Simulation summary

3-atom Cu cluster on Si(100)-(2×1):H with one H on each dimer atom by r2SCAN+rVV10 (remark: this method missed its lab check; reactions weren't searched for, so a lower one may exist) => energy difference E(surface bonds broken) − E(lowest intact form) -0.58 eV